DFT results

We ran DFT-r2SCAN on diffusion of the pair of substitutional C and a vacancy on Si sites along the (011) twin boundary in MnP-type NiSi (remark: not checked against measurements) and found that its segregation energy from the same defect in bulk NiSi (negative if bound) is -0.72 eV.